We ran HSE06 on Ni_Pd in BaPdAg2Ga4 intermetallic (space group R-3m, no. 166) (1/4 substitution) and found that its electronic density of states near the Fermi level (within about 0.4 eV) is 0.343 states/eV per atom.
When MnFe2Al intermetallic (space group F-43m, no. 216) is calculated with r2SCAN, the electronic density of states near the Fermi level (within about 0.4 eV) is 0.903 states/eV per atom and the spin polarization near EF is -0.44 %.
We ran WC on Fe2NiPt intermetallic (space group P4/mmm, no. 123) and found that its electronic density of states near the Fermi level (within about 0.4 eV) is 0.838 states/eV per atom, its spin polarization near EF is -18.73 % and its maximum local spin moment is 2.709 μ_B.
We ran r2SCAN+rVV10+SOC on Sn_Si in Mn5Si3-type Zr5Si3 (space group P6_3/mcm, no. 193) (1/12 substitution) and found that its electronic density of states near the Fermi level (within about 0.4 eV) is 0.496 states/eV per atom.